Task: estimate the r²SCAN on r²SCAN+rVV10 geometries result for a substrate-free ultrathin film of anatase-type TiO<sub>2</sub> (parent space group I41/amd, (101) orientation, 6 cation layers) (2x1 cell, bare film, Y-doped at 1 Ti sites with 1 interstitial H, cell area 39 Å², dopants in the central layers) (remark: not checked against measurements).
Answer: solution energy (taking up bixbyite Y2O3 and H2O and giving off rutile TiO2) 0.648 eV per Y and magnitude of the doping-induced change in the vacuum-level step 0.14 eV